First-principles data

N4 Nb1 Zr3 (space group R3̄m, rhombohedral), (112̄0) face, 8.0 Å film by HISS => calculated band gap Eg 0.0 eV
Rh2O3(II)-type gallium(III) oxide, (010) face, 7.5 Å film by DFT-PBEsol => E_vac − E_CBM 5.7 eV [expt.: Ga2O3 (C2/m): electron affinity = 4 eV]
Ag1 Au1 Co1 Ni1 Sn4 (space group Cm, monoclinic) by DFT-r2SCAN => compression modulus 103 GPa
F6 Li2 Mo1 Na1 (space group R3̄, rhombohedral) by PBEsol+DMFT => maximum long-time d-shell magnetic moment in the paramagnetic phase 2.878 μB, maximum instantaneous local moment of a d shell 2.969 μB
Ti2NbMn3 (space group P4/mmm), neutral Nb vacancy, 24-atom cell, from the pure elements by DFT-r2SCAN (remark: doubtful) => ΔEf 3.0 eV
Ba2NiSbO6 (space group I4/mmm), Sr substituting for Ba, 1 in 6 by DFT-r2SCAN => a-axis length 5.650 Å, unit-cell edge length c 7.985 Å, average nearest-neighbor distance at the 12-coordinate dopant site 2.787 Å, change in cell volume per atom -1.244 %
Hf1 N2 Zr3 (space group Cmmm, orthorhombic), point defect Mo_{Hf}, 1 in 4 by optB88-vdW (remark: doubtful: it includes the strain energy of another functional's geometry) => energy of substitution 1.4 eV
Bi3 In3 Se8 (space group R3̄m, rhombohedral), point defect Sb_{Bi}, 1 in 6 by DFT-r2SCAN => a-axis length 8.510 Å, unit-cell edge length c 20.44 Å, average nearest-neighbor distance at the 6-coordinate dopant site 2.899 Å, change in cell volume per atom -0.621 %
S4 Sn1 Zr1, neutral point defect V_{Zr} in a sheet, 36-atom cell by r2SCAN+D3(BJ)-ATM (remark: doubtful) => valence band maximum below the vacuum level 6.6 eV
PtCoO2 (space group R-3m), Ni substituting for Co, 25% Ni by DFT-PBEsol (remark: doubtful) => N(E) within ~0.4 eV of EF 0.354 states/eV per atom
Pd1 Pt1 Zn4 (space group C2/m, monoclinic), (110) face, 13.4 Å film by N12 (remark: doubtful: it includes the strain energy of another functional's geometry) => specific surface energy 1.3 J/m^2
YInSe2 (space group R-3m), neutral Se vacancy, 28-atom cell by DFT-r2SCAN => mean outward NN displacement Δr around the defect -0.409 Å, maximum host-atom displacement 0.927 Å
Pb8 S4 Se3 Te1 (space group P1̄, triclinic) by DFT (LDA) => calculated largest gap near EF 0.426 eV, calculated energy gap between occupied and unoccupied states 0.426 eV
zirconium monochloride (space group P3̄m1, trigonal), two-dimensional crystal, 2 layers by r2SCAN+D3(BJ) => WF 4.5 eV
Cu2 Gd1 In1, (110)-cut slab, about 9 Å thick, with Ti for the outermost Gd by DFT-PBEsol => total magnetic moment per atom 0.9 μB/atom
Ca2 Cs1 H6 Rb1 (space group Fm3̄m, cubic) by HSEsol => hole effective mass (harmonic mean over directions) 1.001 m_e, Hill-averaged shear modulus GH 21.25 GPa, Young's modulus (Voigt–Reuss–Hill average) 50.19 GPa, alloy formation enthalpy from the Pm3̄m parent compounds RbCaH₃ and CsCaH₃ 0.816 meV per atom, VRH Poisson's ratio 0.181, longitudinal sound speed in the polycrystalline material 4.457 km s⁻¹